Simulation summary

substitutional S on the Co sublattice at the B20 CoSi(001)/bcc Ta(110) coincidence interface, solute coverage 1 atom per 1.15 nm², 6:15 coincidence cell, 1° rotation, Ta strained 2.7% and -3.2% by DFT-PBEsol (remark: not checked against measurements; an idealized interface, with no sites tried inside the Ta; a lower, rearranged form isn't counted; the interface was relaxed in a higher electronic state; the solute relaxes over 1 Å off that site) -> lowest segregation energy, referenced to a substitutional site in bulk CoSi (negative values favour segregation) -4.18 eV
Si substituting for Co at the coincidence interface of B20 CoSi(001) with Ti(0001), one antisite atom per 1.15 nm², matched at 6:15 surface cells, rotated by 0°, Ti strained by 3.4% and -0.5% by DFT-PBEsol (remark: not checked against measurements; an idealized interface, with no sites tried inside the Ti; the partner has distorted; a lower, rearranged form isn't counted; the interface was relaxed in a higher electronic state) -> lowest segregation energy, referenced to a substitutional site in bulk CoSi (negative values favour segregation) -1.83 eV